r2SCAN meta-GGA predicts that intermetallic Er2Al [No. 62] has a ΔEf of -0.35 eV/atom.
r2SCAN+rVV10 predicts that the potassium thallium zinc chloride KTlZn2Cl8 [No. 12] has a per-atom electron population of the occupied K(3p) states of 6.0, a DOS-weighted average of E − E_VBM over occupied K 3p states of -11.45 eV, a per-atom electron population of the occupied Tl(6s) states of 1.0, a DOS-weighted average of E − E_VBM over occupied Tl 6s states of -6.39 eV, a per-atom electron population of the occupied Tl(6p) states of 1.3 and a per-atom electron population of the occupied Zn(3d) states of 10.
r2SCAN+rVV10 shifted to the HSE06 gap predicts that VSeBr [C2/m] has a refractive index extrapolated to infinite wavelength of 2.80, a high-frequency dielectric constant ε∞ of 7.81, a real refractive index (589 nm) of 3.05, a long-wavelength birefringence of 0.390, a Δn at 589 nm of 0.957 and a threshold energy for direct absorption of 1 per micrometer of 1.38 eV.
r2SCAN meta-GGA gives Ti4CSb2 [No. 55] a D(EF) with spin-orbit interaction of 0.68 per eV per atom.